Calculated properties

With DFT-PBE, we obtain for Na3LiNb4O12 (R3, No. 146) (remark: doubtful: it includes the strain energy of another functional's geometry) an energy of mixing from LiNbO3 and NaNbO3 in the R3c structure of 11.90 meV/atom.